First-principles data

compound, space group, case, method, remark, formation energy from the elements [eV per atom]
Li2UBr6, C2/m, -, r2SCAN meta-GGA, doubtful: it includes the strain energy of another functional's geometry, -1.82
Mg2SeI2, R-3m, -, r²SCAN+D3(BJ), -, -1.45
Hf5Ru4Zn, "P4/mmm, #123", -, HSE06 hybrid DFT, doubtful: it includes the strain energy of another functional's geometry, -0.84
SrMoF6, "R-3, #148", -, DFT-LDA, doubtful: it includes the strain energy of another functional's geometry, -3.17
TiNb2B2, "P4/mbm, #127", -, mBEEF, doubtful: it includes the strain energy of another functional's geometry, -0.64
SrLaCu2Sb2, "P-3m1, #164", -, MACE-MPA-0 (machine-learned potential), -, -0.76
Hf3Ti2In, Cmmm, -, HSE06 hybrid DFT, doubtful: it includes the strain energy of another functional's geometry, -0.05
Y8Ir6CuAu, I4/mmm, -, PET-OMat-S (machine-learned potential), -, -0.78
V3P, "I-4, #82", -, PET-OMat-S (machine-learned potential), -, -0.66
V4Cr2Mn3, "P-3m1, #164", -, HSE06 hybrid DFT, doubtful: it includes the strain energy of another functional's geometry, 0.59
14H-PbI2, "P3m1, #156", "nanosheet, 1-layer slab", r²SCAN+rVV10, -, -0.94
YSc2In3Te6, "C2/m, #12", -, DFT (PBEsol), -, -0.87
La3YTe4O4, C2, -, DFT (PBEsol), -, -2.41
Hf6FeNi, I4/mmm, -, HSE06 hybrid DFT, doubtful: it includes the strain energy of another functional's geometry, 0.03
Hf3TiS2Se6, "C2/m, #12", -, r2SCAN meta-GGA, doubtful: it includes the strain energy of another functional's geometry, -1.55
Cu2HgSiSe2Te2, "Fmm2, #42", -, r2SCAN meta-GGA, -, -0.24
InGa2P3, "C2, #5", -, r²SCAN+D3(BJ)-ATM+SOC, doubtful: it includes the strain energy of another functional's geometry, -0.45
KInBr3, "R3, #146", -, HSE06 hybrid DFT, -, -1.34
W6Si3C2N, "P2, #3", -, LAK, doubtful: it includes the strain energy of another functional's geometry, 0.16
BaAuSn3, "I4mm, #107", -, mBEEF, doubtful: it includes the strain energy of another functional's geometry, -0.63
matlockite-type BaFI, -, -, DFT (PBEsol), -, -3.02
Pd2AgSn4, "R-3m, #166", -, DFT (PBEsol), -, -0.35
Th3ZrN4I4, I4mm, -, rev-vdW-DF2, -, -1.93
W2AlInO8, "Cm, #8", -, DFT-LDA, doubtful: it includes the strain energy of another functional's geometry, -2.53
ordered GaTe0.5S0.5, "P63mc, #186", "nanosheet, 1-layer slab", SCAN+rVV10, doubtful: it includes the strain energy of another functional's geometry, -0.43
Li2Cu6ZrTiTe8, "F-43m, #216", -, rSCAN, doubtful: it includes the strain energy of another functional's geometry, -0.56
Hf3ZrW2Si6C12, P31m, -, DFT (PBEsol), -, 0.03
Ta2Te2Se, "C2/m, #12", "nanosheet, 1-layer slab", rVV10, -, -0.29
Cu2HfS2Se, "C2/m, #12", -, WC, doubtful: it includes the strain energy of another functional's geometry, -0.84
Sc2Ti2CBi2, I4/mmm, -, PET-MAD-S 1.6 (machine-learned potential), -, -0.76
Ag2TlInS4, "I-4, #82", -, SCAN, doubtful: it includes the strain energy of another functional's geometry, -0.40
VRu3, "Pm-3m, #221", -, HSE06 hybrid DFT, doubtful: it includes the strain energy of another functional's geometry, -0.09